[HSE] monoclinic ordered AgAlTe₀.₅S₁.₅(1 1 0) slab (space group C2), top layer Te, then Al, from the bulk band edges: ionization energy = 6.4 eV